Computed values

HSE06 predicts that C on Al's site next to interstitial H in α-Al2O3 (space group R-3c) (charge -1, spin 1/2, about C1 symmetry, nucleus: Al with 6 O at 1.83 to 2.02 Å, 2.94 Å from the atom with the most spin) (remark: this charge is never the stable one; the isotropic part lacks core polarization) has a ²⁷Al Fermi contact coupling A_iso of 7.60 MHz and a ²⁷Al anisotropic hyperfine constant b (A∥ = a + 2b) of 1.05 MHz.

PBEsol on HSE06 geometries predicts that the point defect N_i in w-aluminum nitride (charge +1, spin 1, about Cs symmetry, nucleus: Al with 4 N at 1.90 to 1.91 Å, 2.77 Å from the atom with the most spin) (remark: the isotropic part lacks core polarization) has a ²⁷Al Fermi contact coupling A_iso of -1.31 MHz and a ²⁷Al anisotropic hyperfine constant b (A∥ = a + 2b) of 0.57 MHz.